Calculated properties

With LAK on r²SCAN geometries, we obtain for an In atom (bonded to 5 O at 2.07 to 2.24 Å) in glassy In2O3 (defect-free, quenched sample 5) (remark: such values missed their lab check, which had only other elements; a learned potential made the glass) a ¹¹⁵In C_Q of -220 MHz.

With r²SCAN on HSE06 geometries, we obtain for Mo on Zr's site in monoclinic ZrO2 in P21/c (charge -1, spin 3/2, about C1 symmetry, nucleus: O with 3 Zr at 2.14 to 2.25 Å and 1 Mo at 2.16 Å, 2.16 Å from the atom with the most spin) (remark: in a test radical the isotropic part was over 25% off the all-electron value) a ¹⁷O isotropic hyperfine coupling constant of -1.07 MHz and a uniaxial hyperfine constant b of the oxygen-17 nucleus (A∥ = a + 2b) of 0.94 MHz.

With DD-RSH-CAM, we obtain for interstitial Zn in Ga7AlAs8 in F-43m (an ordered alloy) a nearest-neighbor Zn-As distance (charge state +2) of 2.51 Å, a nearest-neighbor Zn-Ga distance (charge state +1) of 2.60 Å and a nearest-neighbor Zn-Al distance (charge state 0) of 2.57 Å.

With r²SCAN+rVV10, we obtain for a Janus monolayer of SnS-type SnSiTe2 with the SiTe half above and the SnTe half below (in a form with the polar displacement along the diagonal, on its own relaxed lattice) (remark: not checked against measurements) a total-energy difference E − E(polar) of 39.55 meV per 4-atom cell.